Calculated properties

GGA-PBE predicts that BaTe2 (Pa-3) has a volume of 47.6 Å³/atom.

r2SCAN+U gives Ca$_3$MnO$_4$ (No. 13) a largest atomic moment of 4.34 μB, a magnetisation of 0.00 T and a lead of parallel spins over the best other order of -3 meV per magnetic atom.

r2SCAN+U predicts that LiMnVF6 (P42nm) has a largest altermagnetic splitting of 0.12 eV, a mean altermagnetic splitting of 0.028 eV and a lead of the best altermagnetic order over the best other of 0.7 meV per magnetic atom.

RPBE predicts that LiH6AsO6 (R3) (compare: mixture) has a volume in RPBE of 8.63 Å³ per atom and a formation energy in RPBE of -1.036 eV per atom.

r²SCAN predicts that NiB (No. 62) has a shear modulus of 122 GPa and a Young's modulus of 319 GPa.

r²SCAN gives Ca$_3$Mg$_3$Sb$_4$ (No. 186) a net magnetic moment of 0.00 μB/atom.

HSE gives PbTiO$_3$ (No. 99) a computed band gap of 2.90 eV.

HSE predicts that strontium hexahydroxocuprate(II) (P21/c) has a computed band gap of 4.39 eV.

r²SCAN predicts that Cs$_2$CN$_2$ (No. 12) has a density of 4.20 g/cm³ and a cohesive energy of 4.27 eV/atom.

HSE06 with spin-orbit coupling predicts that Sc$_2$CuGa$_3$ (No. 122) has a narrowing of HSE06's band gap by spin-orbit coupling of 0.00 eV.

r²SCAN gives U$_2$Rh$_6$B (No. 225) (spin polarisation off) a density of 13.56 g/cm³, a cohesive energy of 6.20 eV/atom and a states at Fermi level of 1.632 per eV per atom.

GGA-PBE gives K2CaMgSb2 (Ibam) a computed least direct gap of 1.50 eV.

r²SCAN predicts that Ba$_2$CuIrO$_6$ (No. 139) has a computed least direct gap of 0.58 eV.

r²SCAN predicts that tetragonal GeP (No. 107) has a formation energy of 0.08 eV/atom. In experiments on GeP (C2/m), the formation enthalpy is -21 kJ/mol (298.15 K).

r²SCAN predicts that LiLa2O2(AsO4) (C2) has a computed least direct gap of 4.72 eV.

GGA-PBEsol predicts that LiPtCrO$_4$ (No. 74) has a density of 7.10 g/cm³.

r²SCAN predicts that LiMo4S8 (R3m) has a density of 4.52 g/cm³, an energy above competing phases of 60 meV/atom, a cohesive energy of 4.64 eV/atom and a states at Fermi level of 0.41 per eV per atom.

r²SCAN gives VCrPtGa (No. 216) a volume of 14.1 Å³/atom.

PBEsol, Reuss's bound at 300 K predicts that RbMoRe$_2$As$_3$ (No. 11) has a Reuss bulk modulus at 300 K by PBEsol of 16.7 GPa.

HSE06+D3 predicts that VPSe$_3$ (No. 148) has a largest atomic moment of 2.40 μB, a magnetisation of 0.00 T and a lead of parallel spins over the best other order of -168 meV per magnetic atom.

r²SCAN gives Cs$_4$Cr$_3$Br$_2$Cl$_{10}$ (No. 8) a density of 3.62 g/cm³, an energy above competing phases of 31 meV/atom and a cohesive energy of 3.33 eV/atom.

r2SCAN+U predicts that Na$_2$Ni$_3$O$_6$(O$_2$) (No. 2) has a largest atomic moment of 1.38 μB, a magnetisation of 0.07 T, a size of the spin polarisation at Fermi level of 100 % and a lead of parallel spins over the best other order of -8 meV per magnetic atom.

r2SCAN+rVV10 predicts that HoOCl (No. 129) has a density of 7.38 g/cm³ and an energy above competing phases of -115 meV/atom.

r2SCAN+rVV10 gives Sb$_2$TeSe$_2$ (No. 11) a formation energy of -0.22 eV/atom.